- HfO4W(010) in Cmmm, 10.5 Å film: r2SCAN E_vac − EF 3.40 eV
- PdTa2S4Se2 in Cm, sheet, 2 layers: PBEsol (remark: doubtful) E_vac − EF 5.43 eV